Computed values

Q: What does RPBE//rev-vdW-DF2 give for the reaction RhCl(CO)2(g) → Rh(s) + 1/2 Cl2(g) + 2 CO(g) (remark: this method missed its lab check, putting depositions too far uphill)?
A: The electronic reaction energy is 1.70 eV, the reaction free energy with each gas at 1 bar (200 °C) is 0.77 eV, the reaction free energy with each gas at 1 bar (300 °C) is 0.59 eV and the reaction free energy with each gas at 1 bar (400 °C) is 0.42 eV.